DFT results

amorphous In-Ga-O with In:Ga = 2:1, In atom (bonded to 5 O at 2.10 to 2.24 Å), defect-free, quenched sample 8; HSE06 on r2SCAN geometries (remark: such values missed their lab check, which had only other elements; a learned potential made the glass); ¹¹⁵In nuclear quadrupole coupling constant (C_Q) 286 MHz
amorphous In-Zn-O with In:Zn = 5:1, In atom (bonded to 4 O at 2.03 to 2.15 Å), defect-free, quenched sample 7; DFT-r2SCAN (remark: such values missed their lab check, which had only other elements; a learned potential made the glass); ¹¹⁵In nuclear quadrupole coupling constant (C_Q) -243 MHz; EFG asymmetry parameter η 0.81
amorphous In-Ga-Zn oxide (In:Ga:Zn = 3:2:1), In atom (bonded to 6 O; 3.96 Å from the defect) at an O vacancy holding one H (charge +1; as H on metal; the missing O was bonded to 2 In, 1 Ga and 1 Zn; nearest metals Ga at 1.9 Å, Zn at 2.1 Å, In at 2.3 Å, In at 2.7 Å and In at 3.2 Å); DFT-r2SCAN (remark: such values missed their lab check, which had only other elements; a learned potential made the glass); ¹¹⁵In nuclear quadrupole coupling constant (C_Q) -161 MHz; EFG asymmetry parameter η 0.39
amorphous In-Ga-Zn-O (In:Ga:Zn = 3:1:1), In atom (bonded to 6 O; to 5 O without the defect; 2.61 Å from the defect) at interstitial H (charge +1; as a hydroxyl; nearest metals Ga at 2.4 Å, In at 2.6 Å, Ga at 2.6 Å, In at 2.9 Å and In at 2.9 Å); DFT-r2SCAN (remark: such values missed their lab check, which had only other elements; a learned potential made the glass); ¹¹⁵In nuclear quadrupole coupling constant (C_Q) 279 MHz; EFG asymmetry parameter η 0.87